With HSE, we obtain for the (100) surface of orthorhombic Y-Ir compound Y3Ir [Pnma, orthorhombic] (d_slab = 10.7 Å) (remark: doubtful: it includes the strain energy of another functional's geometry) a surface energy γ of 1.30 J m⁻². With GGA-PBEsol, we obtain for orthorhombic Ti-Ir-Zn compound Ti5Ir6Zn [Immm, orthorhombic] (remark: without LO-TO splitting) an ω_max(Γ) of 308 cm^-1. Calculations on a neutral Yb vacancy (V_Yb) in trigonal Yb-Mg-Sn compound YbMgSn [P31m, trigonal] (27-atom cell, chemical potentials of the pure elements) with MS-PBEl (remark: doubtful: it includes the strain energy of another functional's geometry) yield a ΔEf of 2.85 eV. With TPSS, we obtain for a neutral Hf vacancy (V_Hf) (site 2 of 2) in trigonal Pb3Hf2SnO9 (lead hafnium tin oxide) [P3m1, trigonal] (30-atom cell, chemical potentials of the pure elements) (remark: doubtful: it includes the strain energy of another functional's geometry) a ΔEf of 16.23 eV. Calculations on GeSi8C [R3m] with HSE (remark: doubtful: it includes the strain energy of another functional's geometry) yield a formation energy from the elements of 0.22 eV atom⁻¹. Calculations on an Al dopant on a Cu site (Al_Cu) in orthorhombic copper germanate [Pmma, orthorhombic] (on 1 of 8 sublattice sites) with BEEF-vdW (remark: not the ground state; doubtful) yield a total magnetization of the cell of 4.001 Bohr magnetons and a highest spin moment of any atom of 0.594 Bohr magnetons. Calculations on a Bi dopant on a Te site (Bi_Te) (next to 4 Ag and 2 Sb) in monoclinic Ag3SbTe4 [C2/m, monoclinic] (on 1 of 12 sublattice sites) with r²SCAN yield a substitution energy E_sub of 0.48 eV. Calculations on low quartz (silica) with GGA-PBEsol (remark: doubtful: two programs disagree under PBEsol) yield a polycrystalline Poisson's ratio ν (Hill average) of 0.038. When it is measured, the Poisson's ratio is 0.078 (α-quartz, 293 K, adiabatic, Hill average from single-crystal elastic constants, resonance). With HSE, we obtain for a neutral Au vacancy (V_Au) (site 1 of 2) in orthorhombic Ba-Au-Cu compound Ba2Au3Cu [Fmmm, orthorhombic] (36-atom cell, chemical potentials of the pure elements) (remark: doubtful: it includes the strain energy of another functional's geometry) a ΔEf of 1.20 eV. Calculations on the (100) surface of tetragonal Li2SrSnSe4 (lithium strontium tin selenide) [I-42m, tetragonal] (d_slab = 3.5 Å) with HSE yield a mean nearest-neighbor separation of 2.527 Å, a z_max − z_min of the slab's atomic positions of 2.541 Å and a smallest interatomic separation of 2.419 Å. Calculations on tetragonal Ta2NbWC4 (tantalum niobium tungsten carbide) [P4mm, tetragonal] with PET-OMAD-S (machine-learned potential) yield a formation energy from the elements of -0.45 eV atom⁻¹. Calculations on the (010) surface of orthorhombic Hf-In compound HfIn2 [Cmmm, orthorhombic] (d_slab = 6.7 Å) with r²SCAN yield a work function Φ of 4.03 eV.